BH₂OC(CH₃)(CHC(CH₃)(O))* → BHOC(CH₃)(CHC(CH₃)(O))* + H* on Rh(100) by harmonic transition-state theory on r2SCAN+rVV10//rev-vdW-DF2 (remark: the same calculation in rev-vdW-DF2 missed its lab check on barriers) -> log10 of the reaction probability per collision from the gas (300 °C) 0.0
HCOOH* → CHOH* + O* on Ir(111) with 2.5 Me-amd per nm², 1.61 nm² cell, Me-amd: N,N'-dimethylacetamidinate by harmonic transition-state theory on RPBE//rev-vdW-DF2 (remark: any barrier to entering the layer is left out) -> log10 of the reaction probability per collision from the gas (300 °C, if the layer doesn't block it) -17.1
elementary step N₂H₄* → NH₂NH* + H* on Cl-covered Ru(0001) with 5.9 preadsorbed Cl atoms per nm², 1.02 nm² cell by harmonic transition-state theory on r2SCAN+rVV10//rev-vdW-DF2 (remark: the same calculation in rev-vdW-DF2 missed its lab check on clean surfaces' barriers; any barrier to entering the layer is left out) -> log10 of the reaction probability per collision from the gas (300 °C, if the layer doesn't block it) 0.0
CH₃CH₂OH(ads) → CH₂CH₂OH(ads) + H(ads) on Mo(110) at a PhEt precoverage of 1.7 nm⁻², 1.75 nm² cell, PhEt: ethylbenzene by harmonic transition-state theory on r2SCAN+rVV10//rev-vdW-DF2 (remark: the same calculation in rev-vdW-DF2 missed its lab check on clean surfaces' barriers; the search may have missed a lower arrangement of the layer; any barrier to entering the layer is left out) -> log10 of the reaction probability per collision from the gas (300 °C, if the layer doesn't block it) -2.5
surface reaction Si₂H₆(ads) → 2 SiH₃(ads) on Si-terminated tetragonal MoSi₂(112) with 19.4 Mo per nm² coadsorbed, 1.24 nm² cell by harmonic transition-state theory on rev-vdW-DF2 (remark: this method missed its lab check on clean surfaces' barriers; the surface itself rearranges; the layer rearranges into a lower form than its reference; the path may rise further; only an estimate, as no saddle converged; further bonds break past the saddle) -> log10 of the reaction probability per collision from the gas (300 °C) 0.0